Q: What does r2SCAN+D4 give for an AsGaIn<sub>2</sub>Sb<sub>2</sub>(010) slab (#8) (4.5 Å thick film) (remark: doubtful: it includes the strain energy of another functional's geometry)?
A: The surface energy is 0.5 J m-2.

Task: estimate the r2SCAN result for a rutile O<sub>2</sub>Sn(110) slab (#136) (6.8 Å thick film) (remark: doubtful: it includes the strain energy of another functional's geometry).
Answer: surface energy 1.2 J m-2

Task: estimate the LDA result for the (010) surface of CaF2 (Pnma) (8.9 Å film) (remark: doubtful: it includes the strain energy of another functional's geometry).
Answer: surface energy 1.0 J m-2
When CaF2 (fluorite, Fm-3m) is measured, the surface energy is 0.45 J/m² (controlled cleavage).

Task: estimate the LDA result for a GaN(11-20) slab (#166) (6.3 Å thick film) (remark: doubtful: it includes the strain energy of another functional's geometry).
Answer: surface energy 1.9 J m-2

Task: estimate the MACE-MPA-0 (machine-learned potential) result for the (10-10) surface of K2ClBr (R-3m) (3.8 Å film).
Answer: surface energy 0.3 J m-2

Q: What does PBE give for a MgO<sub>2</sub>Zn(11-20) slab (#156) (9.9 Å thick film)?
A: The surface energy is 1.1 J m-2.

Q: What does LDA give for a GeO<sub>4</sub>Si(100) slab (#65) (12.1 Å thick film) (remark: doubtful: it includes the strain energy of another functional's geometry)?
A: The surface energy is 1.6 J m-2.

Q: What does r2SCAN give for the (010) surface of TiSi (Cmmm) (12.6 Å film)?
A: The surface energy is 1.2 J m-2.